Calculated properties

Compound; Space group; Method; Result
Sn2Hf2Sc; P4/mbm, tetragonal; r2SCAN; "Sc 3d orbital occupancy per atom 1.8; band center ε_3d − EF of occupied Sc states -1.31 eV; Hf 5d orbital occupancy per atom 3.2; band center ε_5d − EF of occupied Hf states -1.84 eV; Sn 5s orbital occupancy per atom 1.3; band center ε_5s − EF of occupied Sn states -8.11 eV"
sodium tetrachlorobismuthate; C2/c, monoclinic; r²SCAN+rVV10; "hole mass 4° off the bc-plane normal 2.7 m_e; hole mass along the b-axis 4.0 m_e; hole band mass in a direction inclined at 4° to [001] 9.3 m_e"
SiP2Se6; R3, rhombohedral; r²SCAN+rVV10 shifted to the HSE06 gap; "RI (long-wavelength limit) 2.94; high-frequency dielectric constant 8.65; 589 nm refractive index 3.48; Δn(λ → ∞) 0.619; birefringence value (Δn) at λ = 589 nm 0.985; photon energy at which the direct absorption coefficient reaches 1 μm⁻¹ 2.00 eV"
GaMgYS4; Imma, orthorhombic; r2SCAN; "EFG Vzz (Ga) -2.17 ×10²¹ V/m²; asymmetry parameter of the electric field gradient at Ga 0.75; magnitude of the Ga quadrupole coupling constant 8.96 MHz; highest NQR transition frequency for Ga 4.89 MHz"
Sc12Pd6Bi; Im-3; r2SCAN; "C_abs/V of a small sphere in water (400–700 nm) 20 μm²/μm³; C_abs/V of a small sphere in water (700–1350 nm) 5.3 μm²/μm³"
BiTeS; C2/m, monoclinic; r²SCAN+rVV10; "real permittivity ε′ at 633 nm 13; absorptive part ε2 of the complex permittivity for 633 nm light 7.4"
Pt2Rh6NiLa3; R-3m, rhombohedral; r2SCAN; "bare conduction-electron plasma energy Ep 3.09 eV; minimum unscreened plasma energy over polarizations 2.87 eV; lowest plasmon energy 10.30 eV; LSPR quality factor −ε′/ε″ (λ = 633 nm) 0.28; αs (opaque sample) 36 %; luminous transmittance T_lum for a 10 nm thin film 19 %"
ZrSeSI2; P-1, triclinic; r²SCAN+rVV10; formation enthalpy -1.1 eV/atom
Ga3PtY2; Fmmm, orthorhombic; r2SCAN; "hyperbolic bandwidth 0.00 eV; mean imaginary dielectric constant ε₂ due to interband transitions at wavelengths of 800 to 2500 nm 25"
AuPSe; Pca21; r²SCAN+rVV10; me* 0.33 m_e
Mn2Sr2O5; P4/mmm, tetragonal; HSE06; calculated band gap 1.2 eV
BaSi2As2; P42mc, tetragonal; r²SCAN+rVV10; "B/G ratio 1.53; longitudinal sound velocity 4.93 km s⁻¹; speed of sound (transverse waves) 2.91 km s⁻¹; vm 3.22 km s⁻¹; θD 329 K; minimum lattice thermal conductivity κ_min 0.70 W m⁻¹ K⁻¹"
KTe2F9; P-1, triclinic; r²SCAN+rVV10; formation enthalpy -2.5 eV/atom
C10H22Cl6Ga2Se2; P-1, triclinic; r²SCAN+rVV10; "elastic stiffness C11 14.5 GPa; elastic stiffness C12 8.8 GPa; elastic stiffness C13 7.4 GPa; elastic stiffness C22 20.0 GPa; elastic stiffness C23 6.4 GPa; elastic stiffness C33 24.1 GPa"
Zn5Mg; P6/mmm, hexagonal; r2SCAN; "lightness (L*) 86; CIE a* 3; b* coordinate in CIELAB colour space -5; CIELAB chroma C* 5"
Sc4SnC2As; P-6m2; r2SCAN; "lightness (L*) 79; CIE a* -7; b* coordinate in CIELAB colour space 12; CIELAB chroma C* 14"